[r²SCAN+rVV10] Y4AsSe3 (I4/mmm): mass density = 5.81 g/cm^3, energy above the lowest-energy combination of other phases = 2 meV/atom, cohesive energy = 5.60 eV atom⁻¹, DOS at EF = 0.40 per eV per atom
[r2SCAN meta-GGA] trigonal SrCaBe4N4 (#164): modulus of rigidity = 130 GPa, elastic modulus = 304 GPa
[r2SCAN meta-GGA] ZrNbAs (Pnma): formation energy per atom = -1.0 eV atom⁻¹
[r2SCAN meta-GGA] WC-type ZrSe, (21-30)-oriented surface: surface energy γ = 1.6 J m-2